Simulation summary

PET-OMAD-S (machine-learned potential) run on HgZn3S4 (Pm, #6), +3% biaxial strain in the (010) plane, other dimensions held finished: energy relative to the unstrained cell = 18.08 meV/atom, mean in-plane stress, positive in tension = 4.396 GPa